Calculations on Ag5Si [Amm2] with r²SCAN yield a density of states within about 0.2 eV of the Fermi level of 0.294 states/eV per atom.

Calculations on tetragonal LuYIn6 intermetallic [P4/mmm, No. 123] with GGA-PBEsol (remark: doubtful) yield a density of states within about 0.2 eV of the Fermi level of 0.404 states/eV per atom.

With r²SCAN, we obtain for Hf3PdCoAuAl3 [P-6] a density of states within about 0.2 eV of the Fermi level of 0.324 states/eV per atom.

Calculations on tetragonal HfZr4Ag intermetallic [P4/mmm, No. 123] with LDA yield a density of states within about 0.2 eV of the Fermi level of 0.997 states/eV per atom.

With rSCAN, we obtain for trigonal NbSe3Sn2Te3 [P3m1, No. 156] a density of states within about 0.2 eV of the Fermi level of 0.466 states/eV per atom.

With r²SCAN, we obtain for tetragonal Lu4Se3Si [I4/mmm, No. 139] a density of states within about 0.2 eV of the Fermi level of 0.291 states/eV per atom.

With HSE, we obtain for tetragonal NbMo5Ir2 intermetallic [P-4m2, No. 115] a density of states within about 0.2 eV of the Fermi level of 0.658 states/eV per atom.

With PBEsol+SOC, we obtain for cubic LaOs2 intermetallic [Fd-3m, No. 227] (lattice parameters set to UOs2 values) a density of states within about 0.2 eV of the Fermi level of 1.040 states/eV per atom.